crystal, space group, system, functional, distance from Ca to N (the 3 nearest N) [Å], stretching force constant between Ca and N (the 3 nearest N) [eV/Å²], distance from Ca to N (the 4th nearest N) [Å], stretching force constant between Ca and N (the 4th nearest N) [eV/Å²]
wurtzite AlN, P63mc, "Ca on Al's site, charge -1", DFT-PBEsol, 2.16, 9.0, 2.23, 6.7